Simulation summary

Calculations on neutral interstitial Ru in η-Zr₄Ru₂N (28-atom cell, from the pure elements) with GGA-PBEsol yield a defect formation energy of 4.79 eV. Calculations on the neutral S vacancy (next to 4 Zn) in CdZn₂S₃ [No. 119] (30-atom cell, from the pure elements) with r²SCAN yield a defect formation energy of 4.19 eV. Calculations on the neutral Zn vacancy (site 1 of 6) in Zn₆S₂Se₃Te [No. 6] (24-atom cell, from the pure elements) with r²SCAN (remark: doubtful) yield a defect formation energy of 2.98 eV. With GGA-PBEsol, we obtain for the neutral N vacancy (site 5 of 6) in InGa₅N₆ [No. 156] (36-atom cell, from the pure elements) (remark: doubtful: it includes the strain energy of another functional's geometry) a defect formation energy of 3.24 eV. With LAK, we obtain for neutral Pd on the Pt site in PtPdSi₂ [No. 31] (32-atom cell, from the pure elements) (remark: doubtful: it includes the strain energy of another functional's geometry) a defect formation energy of 0.59 eV. Calculations on the neutral Ga vacancy in zinc blende GaN [No. 216] (32-atom cell, N-rich) with PBE+D3(BJ) (remark: doubtful: it includes the strain energy of another functional's geometry) yield a defect formation energy of 6.69 eV. Calculations on the neutral Pb vacancy (site 3 of 3) in Pb₃ZrTi₂O₉ [No. 99] (30-atom cell, from the pure elements) with LDA (remark: doubtful: it includes the strain energy of another functional's geometry) yield a defect formation energy of 5.27 eV. Calculations on a neutral Zn-on-In antisite in CdZnIn4O8 [F-43m] (28-atom cell, from the pure elements) with PBE+D3(BJ) (remark: doubtful: it includes the strain energy of another functional's geometry) yield a defect formation energy of 2.30 eV. Calculations on neutral interstitial Li in PbSb2O6-type SrSb₂O₆ (27-atom cell, from the pure elements) with r²SCAN yield a defect formation energy of -0.37 eV. Calculations on the neutral Os vacancy in FeSi-type OsSi (32-atom cell, Si-rich) with PET-OMat-S (machine-learned potential) yield a defect formation energy of -0.44 eV. Calculations on a neutral Hf vacancy in Hf3GeO8 [P-43m] (24-atom cell, from the pure elements) with WC yield a defect formation energy of 17.28 eV. With MACE-MPA-0 (machine-learned potential), we obtain for a neutral lattice vacancy in C [No. 141] (under -1% of biaxial strain in the (001) plane, 32-atom cell, from the pure elements) a defect formation energy of 4.53 eV. Experimentally, C (graphite, P63/mmc) has a vacancy formation energy of 7 eV. With GGA-PBE, we obtain for the neutral Ge vacancy (next to 1 Ge and 3 Si) in SiGe [No. 156] (32-atom cell, Ge-rich) (remark: doubtful: it includes the strain energy of another functional's geometry) a defect formation energy of 2.70 eV. With SevenNet-0 (machine-learned potential), we obtain for neutral interstitial N in rock salt ZrC [No. 225] (32-atom cell, C-rich) a defect formation energy of 2.12 eV. With rev-vdW-DF2, we obtain for the neutral Sb vacancy (site 1 of 2) in GeSb₂Se₄ [No. 160] (28-atom cell, from the pure elements) a defect formation energy of 1.39 eV. With GGA-PBE, we obtain for a neutral Se vacancy (next to 2 Cd and 2 Zn) in Cd2ZnSe2Te [Cm] (36-atom cell, from the pure elements) (remark: doubtful: it includes the strain energy of another functional's geometry) a defect formation energy of 2.23 eV. With r²SCAN, we obtain for a neutral Ge vacancy (next to 2 Ge and 2 Si) in Ge3Si [P-4m2] (32-atom cell, Ge-rich) (remark: doubtful: it includes the strain energy of another functional's geometry) a defect formation energy of 3.80 eV. Calculations on the neutral Ni vacancy in NiAsP [No. 29] (24-atom cell, from the pure elements) with PBE+rVV10L (remark: doubtful: it includes the strain energy of another functional's geometry) yield a defect formation energy of 3.36 eV. With r²SCAN, we obtain for the neutral N vacancy (next to 2 Mo and 4 W) in WMoN₂ [No. 25] (32-atom cell, from the pure elements) (remark: doubtful: it includes the strain energy of another functional's geometry) a defect formation energy of 0.02 eV. With GGA-PBE, we obtain for the neutral O vacancy (next to 3 Al and 1 Cd) in MgCdAl₄O₈ [No. 216] (28-atom cell, from the pure elements) a defect formation energy of 4.15 eV. Calculations on neutral Al on the Ni site (9-fold site) in YNiAl [No. 189] (27-atom cell, from the pure elements) with GGA-PBEsol yield a defect formation energy of 0.44 eV. Calculations on a neutral Ga vacancy in a sheet of GaTe (36-atom cell, Te-rich) with GGA-PBE yield a defect formation energy of 1.45 eV. Calculations on a neutral Se vacancy (site 2 of 3) in HfSSe [P3m1] (36-atom cell, from the pure elements) with PBE+D3(BJ) yield a defect formation energy of 3.77 eV. Calculations on neutral Nb on the Ru site in Ti₂TaNbRu₄ [No. 123] (32-atom cell, from the pure elements) with GGA-PBE yield a defect formation energy of -0.09 eV.